Calculated properties

RuAg2Br4F2 (C2/m, No. 12) by r²SCAN+rVV10 shifted to the HSE06 gap => long-wavelength refractive index 2.32, ε∞ 5.39, 589 nm refractive index 2.74, long-wavelength Δn 0.240, birefringence at a wavelength of 589 nm 0.578, direct absorption onset at α = 1 μm⁻¹ 2.12 eV